We ran HSE06 at r²SCAN's lattice on a C self-interstitial in 4H-SiC (4H structure, net charge -1, Cs-symmetric geometry) and found that its carbon–carbon bond distance in the defect centre is 1.428 Å.